hexagonal aluminum nitride (#186), aluminum recoil atom, wurtzite structure, bonded to 4 N, 192-atom cell at 0 K, kicked about 3° off the line of one of its bonds, away from that neighbour, 67° from pointing at a bonded neighbour, 72° from the c axis, on a line that passes 1.3 Å from the Al atom 4.2 Å ahead by r2SCAN molecular dynamics (remark: not checked against measurements) => Ed (any lasting lattice damage) 28.4 eV, Ed (Frenkel defect, not necessarily of the primary knock-on atom) 28.4 eV
cubic silicon carbide (#216), carbon recoil atom, bonded to 4 Si, 184-atom cell at 0 K, kicked about 3° off [100], 52° from pointing at a bonded neighbour, on a line that passes 0.2 Å from the C atom 4.3 Å ahead by r2SCAN molecular dynamics (remark: not checked against measurements) => Ed (any lasting lattice damage) 18.0 eV, Ed (Frenkel defect, not necessarily of the primary knock-on atom) 18.0 eV
Si3N4, recoiling N atom, β-Si3N4 structure, off the threefold axes, bonded to 3 Si, 182-atom cell at 0 K, kicked about 3° off [0001], 34° from pointing at a bonded neighbour, on a line that passes 0.1 Å from the N atom 2.9 Å ahead by r2SCAN molecular dynamics (remark: not checked against measurements; an atom ends near the limit at which its site counts as vacant) => Ed (Frenkel defect, not necessarily of the primary knock-on atom) 28.4 eV
aluminum oxide, aluminum recoil atom, corundum structure, bonded to 6 O, 190-atom cell at 0 K, kicked along [0.05 0.95 -1 -0.04], 38° from pointing at a bonded neighbour, on a line that passes 0.8 Å from the O atom 4.3 Å ahead by r2SCAN molecular dynamics (remark: this method missed its lab check in oxides) => Ed (any lasting lattice damage) 16.4 eV, Ed (Frenkel defect, not necessarily of the primary knock-on atom) 16.4 eV
cubic ordered Si0.5Ge0.5 (#216), silicon recoil atom, bonded to 4 Ge, 144-atom cell at 0 K, kicked along [1 1 0.17], 28° from pointing at a bonded neighbour, on a line that passes 0.5 Å from the Si atom 3.9 Å ahead by r2SCAN molecular dynamics (remark: not checked against measurements; may depend on the cell's size, as an interstitial ended nearer an image of its vacancy) => Ed (any lasting lattice damage) 21.6 eV, Ed (Frenkel defect, not necessarily of the primary knock-on atom) 37.4 eV
Si2N2O, recoiling N atom, sinoite structure, axes c < b < a, bonded to 3 Si, 200-atom cell at 0 K, kicked along [0.34 0.45 -1], 51° from pointing at a bonded neighbour, on a line that passes 1.3 Å from the Si atom 1.1 Å ahead by r2SCAN molecular dynamics (remark: this method missed its lab check in oxides) => Ed (any lasting lattice damage) 16.4 eV, Ed (Frenkel defect, not necessarily of the primary knock-on atom) 16.4 eV
Ge (Fd-3m), recoiling Ge atom, bonded to 4 Ge, 144-atom cell at 0 K, kicked along [-1 -0.48 0.9], 16° from pointing at a bonded neighbour, on a line that passes 0.7 Å from the Ge atom 2.4 Å ahead by r2SCAN molecular dynamics (remark: not checked against measurements) => Ed (any lasting lattice damage) 12.5 eV, Ed (Frenkel defect, not necessarily of the primary knock-on atom) 12.5 eV